Computed values

HSE06 predicts that a substitutional aluminum impurity at the hafnium site adjacent to a substitutional aluminum impurity at the hafnium site in monoclinic HfO2 (charge -1, spin 1/2, about C1 symmetry, nucleus: O with 1 Al at 1.95 Å and 2 Hf at 2.01 to 2.03 Å, 2.54 Å from the atom with the most spin) (remark: this charge is never the stable one) has a ¹⁷O Fermi contact term of -6.12 MHz, an electron–nuclear dipolar coupling constant T for ¹⁷O (A∥ = A_iso + 2T) of -6.10 MHz, a ¹⁷O NQCC of -0.78 MHz, a ηQ of 0.20, a net spin within the atom's Voronoi cell of 0.033 electrons and a s-orbital spin population in the atom's PAW sphere of 0.001 electrons.